DFT-r2SCAN predicts that the Na-O pair (NaCa–OF) in cubic CaF2 (defect charge of +2) (remark: such values missed their lab check, which had only other elements; HSE06 may give another structure) has an initial-state F 1s core-level binding-energy shift relative to the perfect crystal (single atom 3.4 Å from the defect center, lower value of the 2 inequivalent sites at that distance) of 0.71 eV, an initial-state chemical shift of the fluorine 1s binding energy, referenced to the perfect lattice, for the atom with the higher value of 2 distinct kinds lying 3.4 Å from the centre of the defect of 1.27 eV, a Ca 2p binding energy shift relative to defect-free bulk in the initial-state approximation (single atom 3.5 Å from the defect centre) of 0.77 eV, a mean initial-state F 1s binding energy shift of 2 atoms at 3.6 Å from the defect centre, relative to the pristine crystal of 1.09 eV, a Ca 2p binding energy shift relative to defect-free bulk in the initial-state approximation (single atom 4.0 Å from the defect centre) of 1.13 eV and a mean initial-state F 1s binding energy shift of 2 atoms at 4.0 Å from the defect centre, relative to the pristine crystal of 1.14 eV.